| formula | case | method | remark | C_Q(¹⁷O) [MHz] |
|---|---|---|---|---|
| InGaZnO4 quenched into the amorphous state at 3 K ps⁻¹ | O atom (bonded to 3 In and 1 Ga; 2.80 Å from the defect) at an O vacancy holding one H (charge +1; as H on metal; the missing O was bonded to 3 In and 1 Zn; nearest metals Zn at 2.0 Å, In at 2.0 Å, In at 2.7 Å, In at 3.1 Å and Ga at 3.3 Å) | HSE06 on r2SCAN geometries | such values missed their lab check; a learned potential made the glass | -4.03 |